Simulation summary

VGe2As, atomically thin sheet by GGA-PBE => electron work function 4.42 eV
orthorhombic intermetallic Ni3AgAl4 (Cmmm, no. 65), (001) biaxial strain, ε = +0.75% by CHGNet 0.3.0 (machine-learned potential) => ΔE vs. the undeformed cell 0.518 meV per atom, average of the two in-plane principal stresses (tension taken as positive) 0.733 GPa
rhombohedral ordered AlAs0.5Sb0.5 (R3m, no. 160), (11-20) biaxial strain, ε = +2% by GGA-PBE (remark: without LO-TO splitting) => ω_max(Γ) 331 1/cm
orthorhombic GaAlNSb (Pmm2, no. 25) by revPBE => DOS near EF (about ±0.2 eV) 0.312 states/eV per atom, average vF 7.486 10⁵ m/s